Simulation summary

Formula	Symmetry	Case	Theory	Remark	Result
N on O's site in amorphous In-Ga-Zn oxide (In:Ga:Zn = 3:1:2)	-	at an O site originally bonded to Ga at 1.85 Å, Zn at 2.02 Å, Zn at 2.05 Å, In at 2.11 Å	HSE06 (relaxed in HSE06)	a learned potential made the glass; not checked against measurements, and a related check on crystals missed; one site in one model	trap depth E_c − E_t (-/0) 0.78 eV; acceptor ionization energy (-/0) 1.44 eV
bare Si(100) p(2×2) surface with tilted dimers	-	C atom (in CH3Al; bonded to 3 H and Al) of reacted AlHMe2 (split into CH4Al (on Si) and CH3 (on Si)), at a coverage of 0.85/nm²	r2SCAN+rVV10	other products may be lower	C–H bond length 1.09 Å; C–Al bond length 1.94 Å; Δz above the uppermost heavy atom of the adsorbate-free surface 3.4 Å
IrF6 + HN(CH3)2 → Ir(N(CH3)2)F5 + HF (protonolysis, gas phase)	-	-	transition-state theory with Eckart tunneling on r2SCAN-D4//ωB97X-D3(BJ)	the same calculation in ωB97M-V missed its lab check on rates; needs a change of spin, so may be far slower; strong spin-orbit coupling is left out	log₁₀(k_∞/cm³ molecule⁻¹ s⁻¹) at 100 °C for the quartet pathway -20.2; log₁₀(k_∞/cm³ molecule⁻¹ s⁻¹) at 200 °C for the quartet pathway -18.5; log₁₀(k_∞/cm³ molecule⁻¹ s⁻¹) at 300 °C for the quartet pathway -17.4; log₁₀(k_∞/cm³ molecule⁻¹ s⁻¹) at 400 °C for the quartet pathway -16.5
subsurface interstitial H under the Si-terminated CoSi2(111) surface	-	the most weakly bound atom of an adsorbed layer of 10.1 H atoms/nm² (5 per cell), with the others left on the surface, most stable site 2.58 to 5.16 Å deep	RPBE on rescaled rev-vdW-DF2 geometries	the same calculation in rev-vdW-DF2 missed its lab check on pure metals; the thin clean slab is slightly more stable with its upper planes slid	energy relative to adsorbed H 1.22 eV
(Ca, V)-codoped w-AlN with Ca on 16.7% and V on 8.33% of cation sites	-	zero pressure, one Al36Ca8V4N48 SQS, single-domain state	HSE06	the same calculation in r2SCAN+rVV10 missed its lab check	piezoelectric charge constant d33 8.1 pm/V; piezoelectric charge constant d31 -3.3 pm/V; piezoelectric charge constant d15 -4.2 pm/V; film piezoelectric modulus d33,f under substrate clamping, along c 5.33 pm/V
an isolated pair of neutral He and In atoms	-	lowest electronic state found, spin-unrestricted	scalar-relativistic r2SCAN	-	expectation value of S² at a separation of 0.7 Å 0.76; expectation value of S² at a separation of 0.8 Å 0.76; expectation value of S² at a separation of 0.9 Å 0.76; expectation value of S² at a separation of 1 Å 0.76; expectation value of S² at a separation of 1.1 Å 0.76; expectation value of S² at a separation of 1.2 Å 0.76
m-hafnium oxide	-	H_i-V_O associate, charge -2, spin 1/2, on the O site with 4 Hf at a mean 2.20 Å, about C1 symmetry, nucleus: O with 4 Hf at 2.11 to 2.27 Å, 2.27 Å from the atom with the most spin	r2SCAN on HSE06 geometries	the sign means little, as η is near 1	C_Q(¹⁷O) -0.49 MHz
gaseous CuCp(N2)	-	name: (cyclopentadienyl)(dinitrogen)copper	B2GP-PLYP-D3(BJ)//ωB97X-D3(BJ)	not checked against measurements; the ion is at best metastable	adiabatic electron affinity (AEA) -0.26 eV; E(neutral) − E(anion) at the anion's equilibrium geometry 0.58 eV
tetragonal (P42/nmc) Hf0.5Zr0.5O2 doped with 6.25 at.% Ce (cation basis)	-	lattice-matched to the polar phase's (111) plane under +1% biaxial strain, own minimum-energy orientation, cation disorder from a single Hf15Zr15Ce2O64 SQS	LDA	not checked against measurements	average high-frequency dielectric constant ε_∞ 5.56
hydrogen-passivated Ge(110) surface with one H per outermost Ge atom	-	surface Ge atom (bonded to 4 Ge; 2.0 Å below the surface's top heavy atom; one of 12 alike)	r2SCAN ΔSCF on r2SCAN+rVV10 geometries	a 3p hole stands in for the 3d one	Ge 3d5/2 BE (vs. E_vac, one-point calibration to experiment) 33.70 eV; binding energy offset of the germanium 3d5/2 photoemission peak from the substrate's own peak 0.04 eV; Ge 3d5/2 CLS in the initial-state approximation, relative to the substrate peak 0.00 eV; Ge 3d5/2 core-level shift from the substrate line (final-state part only) 0.04 eV
uncovered Mo(110) vs. NH2/NH-terminated amorphous Si3N4 (4.3 and 4.3 per nm² respectively)	-	initial uptake of Mo(C6H6)2 after the inhibitor acetic acid (100 Pa; a layer with a one-molecule gap in each cell wherever it stays), precursor pressure of 10 Pa	transition-state theory on rev-vdW-DF2//r2SCAN+rVV10 (no better than guessing on published processes)	this method missed its lab check on sticking probabilities; first steps on ideal surfaces, not a film's selectivity; one patch of a glass that a learned potential made; the slab has a lower form; this approach missed its lab check on selectivity; uptake on Si3N4 is rough	log10 of the Mo(110)/Si3N4 uptake rate ratio at 150 °C 5.2
BN	F-43m	O on N's site, charge +1, no free-carrier scattering, 1e20 defects/cm³	HSE06 (partly with r2SCAN force constants) + T-matrix and Boltzmann transport	the same calculation in r2SCAN missed its lab check on dopants that give free carriers; the defect's scattering is probably a little low	mean inverse phonon lifetime at 3 THz from defect-induced force-constant changes alone 0.014 ns⁻¹; mean inverse phonon lifetime at 4 THz from defect-induced force-constant changes alone 0.045 ns⁻¹; mean inverse phonon lifetime at 6 THz from defect-induced force-constant changes alone 0.26 ns⁻¹; mean inverse phonon lifetime at 8 THz from defect-induced force-constant changes alone 0.93 ns⁻¹; mean inverse phonon lifetime at 12 THz from defect-induced force-constant changes alone 7.2 ns⁻¹; mean inverse phonon lifetime at 16 THz from defect-induced force-constant changes alone 39 ns⁻¹